Simulation summary

We ran rMS-RPBEl on neutral antisite Sc on the Y sublattice (ScY) (site 2 of 2) in monoclinic Al1 N6 Sc2 Y3 (C2/m, #12) (36 atoms per supercell, pure elements as reference) (remark: doubtful: it includes the strain energy of another functional's geometry) and found that its E_f is -0.6 eV.
We ran PBEsol on CaLaAsSe (R3m) and found that its bulk modulus B is 57 GPa.
When orthorhombic Hg1 Li2 Se4 Si1 (Pmn2_1, #31) is calculated with PBEsol, the electron effective mass m* is 0.19 m_e.
When tetragonal N1 Sc1 Zn1 Zr2 (P4/mmm, #123) is calculated with PBEsol, the DOS within ~0.4 eV of E_F is 0.466 states/eV per atom.
When Co4Pt3Mn2 (C2/m) is calculated with HSE06, the calculated energy gap is 0.0 eV.
When the (010) surface of Sr3In4Ge2 (C2/m) (9.2 Å film) is calculated with BEEF-vdW (remark: doubtful: it includes the strain energy of another functional's geometry), the γ_surf is 0.6 J m⁻².
When the (100) surface of TaVO5 (P4/n) (13.6 Å film) is calculated with MS1, the EA is 5.5 eV.
When ZrPd2Au (I4/mmm) is calculated with EAM (force field), the min. optical phonon freq. at Γ (imag. as negative) is 92.86 cm⁻¹.
We ran r²SCAN on the (0 1 0) surface plane of monoclinic K2 Li2 S4 Th1 (C2/m, #12) (8.2 Å thick film) and found that its EA is 2.6 eV.
We ran r²SCAN+SOC on Sn replacing In (SnIn) (next to 1 As and 5 Sb) in monoclinic As3 In7 Sb4 (C2/m, #12) (substituted fraction x = 1/21) and found that its DOS within ~0.4 eV of E_F is 0.471 states/eV per atom.
We ran GAM on the (0 1 0) surface plane of monoclinic Ni3 Sb2 Sn2 (Cm, #8) (6.0 Å thick film) and found that its DOS within ~0.2 eV of E_F is 0.588 states/eV per atom.
We ran PBEsol+DMFT on tetragonal Ag3 Ga4 Pd1 Sr2 (P-4m2, #115) and found that its largest lasting magnetic moment of any d shell in the paramagnetic regime is 0.006 μ_B, its max. d-shell μ_inst is 0.667 μ_B and its mass enhancement m*/m is 1.002.